6-atom Al nanocluster on a single-layer 1T-HfS2 nanosheet, most favorable stacked or standing-up configuration; r²SCAN+rVV10; shortest Al-Al distance within the cluster: 2.52 Å; shortest distance to a surface S atom: 2.35 Å; net Bader charge on the cluster: 3.59 e; net Hirshfeld spin moment on the cluster: 0.0 μB; adhesion energy against the free cluster frozen in this shape (positive if bound): 4.30 eV
a 5-atom Al cluster on bare RuAl(110), lowest flat-lying form; PBEsol; shortest Al-Al distance within the cluster: 2.61 Å; shortest distance to a surface Ru atom: 2.38 Å; net Bader charge on the cluster: 4.39 e; net Hirshfeld spin moment on the cluster: 0.0 μB; adhesion energy against the free cluster frozen in this shape (positive if bound): 15.23 eV